Compound  Space group  System  Method  Remark  Result
NbMo$_3$  Fm$\bar{3}$m  -  r²SCAN-L  -  computed band gap 0.00 eV
BaYPt$_2$P$_2$(11$\bar{2}$0) surface  P$\bar{3}$m1  4.1-Å-thick slab  r2SCAN  doubtful  density of states within about 0.2 eV of the Fermi level 0.397 states/eV per atom
TiNbC  R3m  (11-20) surface, 6.2 Å film  PBEsol  -  work function 3.35 eV
InAl$_2$BN$_4$  P$\bar{4}$2m  neutral Li in an interstitial position, supercell of 64 atoms  HSE06  -  computed widest gap near the Fermi level 3.258 eV; computed gap between filled and empty levels 0.000 eV
Gd$_2$SCl$_4$  C2/c  -  PBEsol  -  lattice constant a 14.88 Å; lattice constant b 6.293 Å; lattice constant c 6.900 Å
Ti$_3$Ga$_2$N  P4$_1$32  neutral N-site vacancy, supercell of 24 atoms  PBEsol  -  density of states within about 0.4 eV of the Fermi level 0.797 states/eV per atom
Fe13Co3  P4/mmm  -  r2SCAN  -  volume 11.5 Å³ per atom
Y$_4$Au$_3$Zn  P4/mmm  -  r2SCAN  -  density of states within about 0.4 eV of the Fermi level 0.599 states/eV per atom
Sc3Si2  P4/mbm  Al substituting for Si, 1 in 12  HSE06  -  density of states within about 0.4 eV of the Fermi level 0.598 states/eV per atom
BaAg$_2$Ga$_3$  P6/mmm  -  optB88-vdW  -  density of states within about 0.4 eV of the Fermi level 0.383 states/eV per atom
ordered Na$_{0.8}$Li$_{0.2}$I(100) surface  Immm  8.9-Å-thick slab  WC  doubtful: it includes the strain energy of another functional's geometry  surface energy 0.24 J/m²
PtPdNi$_4$  F$\bar{4}$3m  neutral Pd-site vacancy, supercell of 24 atoms  r2SCAN  -  spin polarisation near the Fermi level -75.45 %; largest spin moment on one atom 0.931 μB